gaseous CoCp(C4H6), name: (butadiene)(cyclopentadienyl)cobalt; ωB97M-V//ωB97X-D3(BJ) (remark: a ground state's spin is unsure); Co 3d character of the excess-electron orbital in the rearranged anion 91 %; C 2p character of the excess-electron orbital in the rearranged anion 6 %; ⟨r²⟩^(1/2) of the extra electron's orbital in the rearranged anion 1.0 Å